With r²SCAN, we obtain for calcium hafnium nitride (CaHfN$_2$) (Fd$\bar{3}$m, cubic) a bulk modulus B$_0$ of 185 GPa.